First-principles data

## vacant Rh site on the Al/Rh-terminated (110) facet of RhAl (structure type CsCl), ideal bulk termination
PBEsol results
remark: the same calculation in r2SCAN missed its lab check on pure metals' adatoms
migration barrier parallel to [001]: 2.17 eV
activation energy Q for [001] diffusion, formation plus migration, at exact stoichiometry and 300 °C: 3.16 eV
migration barrier across [001]: 2.83 eV
diffusion activation energy Q = E_f + E_m across [001], stoichiometric crystal at 300 °C: 3.83 eV

## 4H-SiC (space group P63mc), Cl on C's site next to a vacancy of C, on the quasi-cubic site of C and the quasi-cubic site of C, net spin 0 μB at charge +3 and 1 μB at charge +2, in a metastable form at charge +3
DD-r2SCAN results
remark: from an extrapolated curve; such barriers missed their lab check, and real ones can be far lower
classical electron-capture energy barrier from the crossing of the configuration-coordinate curves, initial charge +3: 1.33 eV

## pristine (-111) facet of m-HfO2, Cl atom (in Cl2Hf; bonded to Hf, and to Hf of the surface) of the adsorbed product of the step HfCl3* → HfCl2* + Cl* (earlier: HfCl4 dissociates at its bond to Cl), surface concentration Γ = 0.76 nm⁻²
HSE06 ΔSCF on r2SCAN+rVV10 geometries results
remark: not checked against measurements; the product may have lower forms
chemical shift ΔE_b of the chlorine 2p3/2 binding energy relative to chlorine bonded to hafnium in HfCl4 vapour: -2.38 eV

## Si(100)-(2×1), with one Cl on each dimer atom, etch step (*Si)2SiCl2 + Cl(g) → (*Si)SiCl3 + *Si• (Cl• breaking the Si-Si back bond; once the site has reacted with 1 Cl2), 1.18 nm² cell
HSE06-D3(BJ)//r2SCAN+rVV10 results
remark: not checked against measurements; includes the strain of a crowded layer; the path was followed in a higher electronic state; without the halogen atom's spin-orbit coupling
product energy with respect to the separated reactants: -2.57 eV

## In-Ga-Zn oxide (amorphous, 2:1:3 metal atomic ratio), Zn atom (neighbours O at 1.87, 2.06 and 2.09 Å; H at 1.61 Å; nearest metal Zn at 2.70 Å; 1.61 Å from the defect) at interstitial H (charge -1; as H on metal; nearest metals Zn at 1.6 Å, Zn at 1.9 Å, Zn at 2.1 Å, Zn at 2.3 Å and Zn at 3.0 Å)
r2SCAN results
remark: not checked against measurements; a learned potential made the glass; usually not the lowest form at this charge; without the cell's charged background, about 0.2 eV higher per unit of positive charge; with the core hole its sign may differ
initial-state Zn 1s core-level binding energy shift relative to the Zn average in the defect-free film: 0.44 eV
initial-state chemical shift of the Zn 1s XPS binding energy from the same atom's defect-free value: 0.48 eV

## β-phase Si3N4(0001) with surface densities of 6.0 nm⁻² for fluorine and 6.0 nm⁻² for NH, reaction Si* + F* + HCOOH(g) → Si(HCOO)* + HF(g) at a top Si atom (originally bonded to 3 N and 1 F), in-plane supercell area: 1.50 nm2
r2SCAN+rVV10 results
remark: not checked against measurements
ΔE_uptake of the ligand: 0.65 eV

## LaYbO3 with the perovskite structure, single-domain Pnma phase at 0 K, lattice fixed at its stress-free parameters, a ≤ b ≤ c in pseudocubic notation
LDA results
smallest principal component of the static permittivity tensor: 25.8
intermediate principal static dielectric constant: 29.3
largest principal static dielectric constant: 37.3

## alpha-quartz SiO2 (space group P3221), Ga on Si's site next to interstitial H, net spin 1 μB at charge -1 and 0 μB at charge -2, in a metastable form at charge -1
HSE06 results
remark: one charge is never the lowest (negative U); the pair isn't bound at some charges
mass-weighted displacement ΔQ between charge states -1 and -2: 4.30 amu^½ Å
largest shift in atomic position between the relaxed -1 and -2 charge states: 0.69 angstrom

## tungsten at the Σ5 (210)[001] symmetric tilt grain boundary in fcc rhodium, one segregated atom for every 0.81 nm² of boundary
r2SCAN results
remark: not checked against measurements; the host has moments that may be an artifact
surface binding energy of the solute relative to a substitutional site in bulk Rh, negative for binding, at the most stable site on either fracture surface: -0.28 eV

## rutile-type TiO2 with 1 substitutional Mg on the Ti sublattice and 1 vacancy on the O sublattice per 8-formula-unit cell, lowest-energy configuration found, (001) film under +2% biaxial strain, space group P1, ideal rutile axes with a ≤ b
PBEsol results
remark: not checked against measurements; functionals disagree on whether it's polar; undoped rutile TiO2 comes out much too soft; includes local shifts around the defects
average polar displacement of Ti along a: 0.014 angstrom
mean polar off-centring of titanium along the b axis: 0.006 angstrom
mean Ti polar displacement along the c axis: 0.086 angstrom

## a free-standing (111) film of 5 cation layers cut from polar orthorhombic (Pca21) ZrO2, polar axis c, with 1 H2O taken up on each face and 1 × (H⁺ taken off on the positive face and H⁺ added on the negative face) per 46 Å² cell
r2SCAN+rVV10 results
remark: the same calculation in HSE06 missed its lab check; sensitive to the arrangement of H; the k-mesh can miss a band edge
ionization energy from the bulk VBM at the positive polar surface: 6.85 eV
bulk-referenced IP on the negative side of the polarization: 6.83 eV

## CH3OH adsorbed on the Al/Sc-terminated Al3Sc(111) surface
detailed balance with unit sticking on r2SCAN+rVV10//rev-vdW-DF2 results
remark: the same calculation in rev-vdW-DF2 missed its lab check on binding energies
log10 of the desorption rate constant in s⁻¹ at 200 °C: 5.9
log10 of the desorption rate constant in s⁻¹ at 300 °C: 7.5
log10 of the desorption rate constant in s⁻¹ at 400 °C: 8.6